DFT results

the reaction Ta((CH3)3CN)(CH3NCH2)(N(CH3)2)2* → Ta((CH3)3CN)(N(CH3)2)2* + CH3NCH2* on N-terminated ε-TaN(10-11) by rev-vdW-DF2 (remark: this method missed its lab check) => activation energy (Ea) relative to the adsorbed reactant state 0.26 eV
AlBrCl2* ⟶ AlBrCl* + Cl* at the Al-terminated (110) facet of γ-phase TiAl by r2SCAN+rVV10//rev-vdW-DF2 (remark: the same calculation in rev-vdW-DF2 missed its lab check; the slab's lower magnetic state isn't used) => activation energy (Ea) relative to the adsorbed reactant state 0.24 eV, energy of the activated complex relative to the reactant in the gas phase -1.92 eV